When Sr₂SeI₂ in #62 is calculated with r2SCAN+rVV10, the mass density is 4.81 g cm⁻³, the energy above the lowest-energy combination of other phases is 47 meV atom⁻¹ and the cohesive energy per atom is 3.97 eV per atom.